Simulation summary

Calculations on gallium incorporated on the silicon sublattice in hexagonal ordered Ge1.5Si1.5N4 (P-6) (substituted fraction x = 1/6) with PBEsol (remark: doubtful: the moment doesn't fit the electron count, so bands are partly filled on this k-mesh) yield a total spin magnetic moment of the cell of 0.780 μ_B and a maximum atom-resolved spin moment of 0.115 μ_B.

Calculations on a neutral Ge vacancy (site 3 of 5) in SiGe5N8 (Cc) (28-atom cell) with PBEsol yield a total spin magnetic moment of the cell of 4 μ_B and a maximum atom-resolved spin moment of 0.583 μ_B.

Calculations on lead incorporated on the indium sublattice (site 3 of 3) in trigonal ordered In0.5Al0.5N (P3m1) (substituted fraction x = 1/9) with PBEsol yield a total spin magnetic moment of the cell of 0.920 μ_B and a maximum atom-resolved spin moment of 0.211 μ_B.

Calculations on a neutral In vacancy in In2PAs (P-4m2) (32-atom cell) with PBE (remark: doubtful: the moment doesn't fit the electron count, so bands are partly filled on this k-mesh) yield a total spin magnetic moment of the cell of 1.889 μ_B and a maximum atom-resolved spin moment of 0.161 μ_B.

Calculations on a neutral vacancy on the lithium sublattice in monoclinic CrLiO2 (C2/m) (periodic cell with 32 atoms) with HSE06 (remark: doubtful) yield a total spin magnetic moment of the cell of 0.499 μ_B and a maximum atom-resolved spin moment of 2.858 μ_B.

With LDA, we obtain for Ga substituting for Sn in SnGe9Si2 (P3m1) (1 in 4) (remark: doubtful: the moment doesn't fit the electron count, so bands are partly filled on this k-mesh) a total spin magnetic moment of the cell of 0.608 μ_B and a maximum atom-resolved spin moment of 0.049 μ_B.

With PBEsol, we obtain for Co substituting for Os in SrCaOsH6 (F-43m) (1 in 4) (remark: doubtful: the moment doesn't fit the electron count, so bands are partly filled on this k-mesh) a total spin magnetic moment of the cell of 0.852 μ_B and a maximum atom-resolved spin moment of 0.381 μ_B.

With PBEsol, we obtain for a neutral H interstitial in ZnS (I-4m2) (under -1% of biaxial strain in the (001) plane, 32-atom cell) a total spin magnetic moment of the cell of 0.961 μ_B and a maximum atom-resolved spin moment of 0.192 μ_B.

With PBEsol, we obtain for a neutral oxygen interstitial defect in rhombohedral MnS (R-3m) (periodic cell with 28 atoms) (remark: doubtful: the moment doesn't fit the electron count, so bands are partly filled on this k-mesh) a total spin magnetic moment of the cell of 1.566 μ_B and a maximum atom-resolved spin moment of 3.973 μ_B.

With PBEsol, we obtain for Br substituting for Se in Ca2SeTe (R3m) (25% Br) (remark: doubtful) a total spin magnetic moment of the cell of 0.489 μ_B and a maximum atom-resolved spin moment of 0.016 μ_B.

Calculations on a substitutional nitrogen dopant in a sheet of C (substituted fraction x = 1/32) with PBE+D3(BJ) (remark: doubtful: the moment doesn't fit the electron count, so bands are partly filled on this k-mesh) yield a total spin magnetic moment of the cell of 0.556 μ_B and a maximum atom-resolved spin moment of 0.076 μ_B.

With LDA, we obtain for silicon incorporated on the phosphorus sublattice in trigonal Pd3P2S8 (P-3m1) (substituted fraction x = 1/4) (remark: doubtful: the moment doesn't fit the electron count, so bands are partly filled on this k-mesh) a total spin magnetic moment of the cell of 0.562 μ_B and a maximum atom-resolved spin moment of 0.194 μ_B.

With PBE, we obtain for a neutral aluminum antisite on the phosphorus site (next to 3 Ga and 1 P) in rhombohedral ordered Ga0.5Al0.5P (R3m) (periodic cell with 28 atoms) (remark: doubtful) a total spin magnetic moment of the cell of 0.205 μ_B and a maximum atom-resolved spin moment of 0.015 μ_B.

Calculations on silicon incorporated on the phosphorus sublattice in tetragonal AlBP2 (P-4m2) (substituted fraction x = 1/16) with PBEsol (remark: doubtful) yield a total spin magnetic moment of the cell of 0.333 μ_B and a maximum atom-resolved spin moment of 0.045 μ_B.

Calculations on gallium incorporated on the tin sublattice in tetragonal ordered Sn0.5Ge0.5Se2 (I-4) (substituted fraction x = 1/5) with PBE yield a total spin magnetic moment of the cell of 0.924 μ_B and a maximum atom-resolved spin moment of 0.070 μ_B.

With r²SCAN+D3(BJ), we obtain for a neutral vacancy on the fluorine sublattice (next to 4 Cs and 2 Rb) in cubic ordered Cs0.75Rb0.25F (Pm-3m) (periodic cell with 32 atoms) a total spin magnetic moment of the cell of 1 μ_B and a maximum atom-resolved spin moment of 0.022 μ_B.

With LDA, we obtain for As substituting for Se in chalcopyrite AgGaSe2 (I-42d) (1 in 16) a total spin magnetic moment of the cell of 0.926 μ_B and a maximum atom-resolved spin moment of 0.372 μ_B.

Calculations on a neutral vacancy on the indium sublattice in trigonal ordered In0.5Ga0.5N (P3m1) (periodic cell with 36 atoms) with PBE+D3(BJ) yield a total spin magnetic moment of the cell of 3 μ_B and a maximum atom-resolved spin moment of 0.824 μ_B.

Calculations on copper incorporated on the manganese sublattice in rhombohedral Bi2MnTe4 (R-3m) (substituted fraction x = 1/4) with vdW-DF (remark: doubtful: the moment doesn't fit the electron count, so bands are partly filled on this k-mesh) yield a total spin magnetic moment of the cell of 14.21 μ_B and a maximum atom-resolved spin moment of 4.204 μ_B.

With PBEsol, we obtain for a neutral vacancy on the scandium sublattice in rhombohedral ScFeO3 (R32) (periodic cell with 40 atoms) a total spin magnetic moment of the cell of 3 μ_B and a maximum atom-resolved spin moment of 3.477 μ_B.

Calculations on bismuth incorporated on the selenium sublattice (site 2 of 2) in hexagonal WSSe (P-6m2) (substituted fraction x = 1/16) with LDA (remark: doubtful: the moment doesn't fit the electron count, so bands are partly filled on this k-mesh) yield a total spin magnetic moment of the cell of 0.658 μ_B and a maximum atom-resolved spin moment of 0.068 μ_B.

Calculations on Pb substituting for In in InGaSe2 (R3m) (1 in 7) with vdW-DF-C09 (remark: doubtful) yield a total spin magnetic moment of the cell of 0.437 μ_B and a maximum atom-resolved spin moment of 0.093 μ_B.

With PBEsol, we obtain for a neutral lithium antisite on the titanium site in rhombohedral WTiLi2O6 (R3) (periodic cell with 40 atoms) a total spin magnetic moment of the cell of 3 μ_B and a maximum atom-resolved spin moment of 0.594 μ_B.

Calculations on Br substituting for S in a sheet of MoS2 (1 in 24) with PBEsol (remark: doubtful: the moment doesn't fit the electron count, so bands are partly filled on this k-mesh) yield a total spin magnetic moment of the cell of 0.557 μ_B and a maximum atom-resolved spin moment of 0.127 μ_B.